Computed values

* Cu(111) (clean surface), surface Cu atom (bonded to 9 Cu, and to Ru of the adsorbate; 0.1 Å above the adsorbate-free surface's top heavy atom; one of 3 alike) beside the adsorbed product of the step RuCp2 → Ru(C5H5)* + C5H5*, adsorbate coverage of 1.14 per nm²: r2SCAN ΔSCF on r2SCAN+rVV10 geometries (remark: its lab check passed, but had no case like this; the product may have lower forms) Cu 2p3/2 binding energy (referenced to the Fermi level, calibrated to one measured line) 932.51 eV, ΔEB(Cu 2p3/2) relative to the substrate line -0.29 eV, ΔBE_initial(Cu 2p3/2) vs. substrate peak -0.24 eV, final-state term of ΔEB(Cu 2p3/2) relative to the substrate peak -0.05 eV